First-principles data

With r2SCAN+U, we obtain for B$_2$NiO$_6$Si in R$\bar{3}$ (at T = 600 K) a third-order anharmonic force in classically sampled thermal configurations as a percent of the harmonic force of 15, a 100 × τ$_{4ph}$⁻¹/τ$_{total}$⁻¹ for heat-carrying modes of 7 and a percentage of κ$_{lat}$ carried by phonon coherences of 6.
Calculations on pyrite-type ZnSe2 in Pa-3 (at 300 K) with DFT (r2SCAN) yield a third-order anharmonic force in classically sampled thermal configurations as a percent of the harmonic force of 19, a 100 × τ$_{4ph}$⁻¹/τ$_{total}$⁻¹ for heat-carrying modes of 12 and a percentage of κ$_{lat}$ carried by phonon coherences of 21.
Calculations on CsH$_3$Mg in R$\bar{3}$m (at T = 300 K) with DFT (r2SCAN) yield a third-order anharmonic force in classically sampled thermal configurations as a percent of the harmonic force of 22, a 100 × τ$_{4ph}$⁻¹/τ$_{total}$⁻¹ for heat-carrying modes of 9 and a percentage of κ$_{lat}$ carried by phonon coherences of 4.
With r2SCAN+U+rVV10, we obtain for CoMn$_3$O$_8$ in R$\bar{3}$m (at T = 300 K) a third-order anharmonic force in classically sampled thermal configurations as a percent of the harmonic force of 13, a 100 × τ$_{4ph}$⁻¹/τ$_{total}$⁻¹ for heat-carrying modes of 3 and a percentage of κ$_{lat}$ carried by phonon coherences of 1.
With DFT (r2SCAN), we obtain for Ca$_2$CuO$_6$Ru in P2$_1$/c (at T = 600 K) a third-order anharmonic force in classically sampled thermal configurations as a percent of the harmonic force of 26, a 100 × τ$_{4ph}$⁻¹/τ$_{total}$⁻¹ for heat-carrying modes of 15 and a percentage of κ$_{lat}$ carried by phonon coherences of 32.
Calculations on Rb2CoF4 in I4/mmm (at 300 K) with r2SCAN+U yield a third-order anharmonic force in classically sampled thermal configurations as a percent of the harmonic force of 26, a 100 × τ$_{4ph}$⁻¹/τ$_{total}$⁻¹ for heat-carrying modes of 11 and a percentage of κ$_{lat}$ carried by phonon coherences of 9.
With DFT (r2SCAN), we obtain for KSScSe in R3m (at T = 600 K) a third-order anharmonic force in classically sampled thermal configurations as a percent of the harmonic force of 27, a 100 × τ$_{4ph}$⁻¹/τ$_{total}$⁻¹ for heat-carrying modes of 13 and a percentage of κ$_{lat}$ carried by phonon coherences of 8.
With r2SCAN+rVV10, we obtain for barium thiosilicate in Pnma (at T = 300 K) a third-order anharmonic force in classically sampled thermal configurations as a percent of the harmonic force of 18, a 100 × τ$_{4ph}$⁻¹/τ$_{total}$⁻¹ for heat-carrying modes of 19 and a percentage of κ$_{lat}$ carried by phonon coherences of 38.
Calculations on B$_2$CaRh$_3$ in P6/mmm (at T = 300 K) with DFT (r2SCAN) yield a third-order anharmonic force in classically sampled thermal configurations as a percent of the harmonic force of 15, a 100 × τ$_{4ph}$⁻¹/τ$_{total}$⁻¹ for heat-carrying modes of 12 and a percentage of κ$_{lat}$ carried by phonon coherences of 1.
Calculations on ZnV2Te2O10 in P-1 (at 300 K) with DFT (r2SCAN) yield a third-order anharmonic force in classically sampled thermal configurations as a percent of the harmonic force of 14, a 100 × τ$_{4ph}$⁻¹/τ$_{total}$⁻¹ for heat-carrying modes of 9 and a percentage of κ$_{lat}$ carried by phonon coherences of 15.
With r2SCAN+U, we obtain for Ga$_2$MgMnO$_6$ in R3 (at T = 300 K) a third-order anharmonic force in classically sampled thermal configurations as a percent of the harmonic force of 13, a 100 × τ$_{4ph}$⁻¹/τ$_{total}$⁻¹ for heat-carrying modes of 4 and a percentage of κ$_{lat}$ carried by phonon coherences of 3.
Calculations on double perovskite tricalcium tungstate (at T = 300 K) with DFT (r2SCAN) yield a third-order anharmonic force in classically sampled thermal configurations as a percent of the harmonic force of 16, a 100 × τ$_{4ph}$⁻¹/τ$_{total}$⁻¹ for heat-carrying modes of 18 and a percentage of κ$_{lat}$ carried by phonon coherences of 25.
With DFT (r2SCAN), we obtain for BiLa$_3$O$_3$ in C2/m (at T = 300 K) a third-order anharmonic force in classically sampled thermal configurations as a percent of the harmonic force of 16, a 100 × τ$_{4ph}$⁻¹/τ$_{total}$⁻¹ for heat-carrying modes of 6 and a percentage of κ$_{lat}$ carried by phonon coherences of 9.
With r2SCAN+U, we obtain for Ca$_3$FeO$_6$Rh in R$\bar{3}$c (at T = 600 K) a third-order anharmonic force in classically sampled thermal configurations as a percent of the harmonic force of 21, a 100 × τ$_{4ph}$⁻¹/τ$_{total}$⁻¹ for heat-carrying modes of 15 and a percentage of κ$_{lat}$ carried by phonon coherences of 37.
Calculations on Ce3AgSiS7 in P63, no. 173 (at 600 kelvin) with DFT (r2SCAN) yield a third-order anharmonic force in classically sampled thermal configurations as a percent of the harmonic force of 25, a 100 × τ$_{4ph}$⁻¹/τ$_{total}$⁻¹ for heat-carrying modes of 14 and a percentage of κ$_{lat}$ carried by phonon coherences of 25.
With r2SCAN+U, we obtain for Ba2MnHfO6 in Fm-3m (at 300 K) a third-order anharmonic force in classically sampled thermal configurations as a percent of the harmonic force of 13, a 100 × τ$_{4ph}$⁻¹/τ$_{total}$⁻¹ for heat-carrying modes of 3 and a percentage of κ$_{lat}$ carried by phonon coherences of 2.
With DFT (r2SCAN), we obtain for wolframite indium tantalate in P2/c (at T = 600 K) a third-order anharmonic force in classically sampled thermal configurations as a percent of the harmonic force of 20, a 100 × τ$_{4ph}$⁻¹/τ$_{total}$⁻¹ for heat-carrying modes of 8 and a percentage of κ$_{lat}$ carried by phonon coherences of 9.
With DFT (r2SCAN), we obtain for Hf$_2$N$_4$Zr in Cmcm (at T = 600 K) a third-order anharmonic force in classically sampled thermal configurations as a percent of the harmonic force of 17, a 100 × τ$_{4ph}$⁻¹/τ$_{total}$⁻¹ for heat-carrying modes of 17 and a percentage of κ$_{lat}$ carried by phonon coherences of 12.
Calculations on CsF$_6$Ni$_2$ in Fd$\bar{3}$m (at T = 300 K) with r2SCAN+U yield a third-order anharmonic force in classically sampled thermal configurations as a percent of the harmonic force of 24, a 100 × τ$_{4ph}$⁻¹/τ$_{total}$⁻¹ for heat-carrying modes of 16 and a percentage of κ$_{lat}$ carried by phonon coherences of 36.
With DFT (r2SCAN), we obtain for caesium zirconium phosphate in R$\bar{3}$c (at T = 600 K) a third-order anharmonic force in classically sampled thermal configurations as a percent of the harmonic force of 18, a 100 × τ$_{4ph}$⁻¹/τ$_{total}$⁻¹ for heat-carrying modes of 34 and a percentage of κ$_{lat}$ carried by phonon coherences of 53.
Calculations on GaLiNiZr in F$\bar{4}$3m (at T = 600 K) with DFT (r2SCAN) yield a third-order anharmonic force in classically sampled thermal configurations as a percent of the harmonic force of 17, a 100 × τ$_{4ph}$⁻¹/τ$_{total}$⁻¹ for heat-carrying modes of 29 and a percentage of κ$_{lat}$ carried by phonon coherences of 2.
Calculations on In$_3$S$_6$Y in P2$_1$/m (at T = 600 K) with DFT (r2SCAN) yield a third-order anharmonic force in classically sampled thermal configurations as a percent of the harmonic force of 27, a 100 × τ$_{4ph}$⁻¹/τ$_{total}$⁻¹ for heat-carrying modes of 14 and a percentage of κ$_{lat}$ carried by phonon coherences of 37.
Calculations on CdP$_4$Si$_2$Zn in I$\bar{4}$ (at T = 300 K) with DFT (r2SCAN) yield a third-order anharmonic force in classically sampled thermal configurations as a percent of the harmonic force of 16, a 100 × τ$_{4ph}$⁻¹/τ$_{total}$⁻¹ for heat-carrying modes of 7 and a percentage of κ$_{lat}$ carried by phonon coherences of 1.
With r2SCAN+rVV10, we obtain for Mn$_2$S$_6$V in C2/m (at T = 300 K) a third-order anharmonic force in classically sampled thermal configurations as a percent of the harmonic force of 18, a 100 × τ$_{4ph}$⁻¹/τ$_{total}$⁻¹ for heat-carrying modes of 22 and a percentage of κ$_{lat}$ carried by phonon coherences of 5.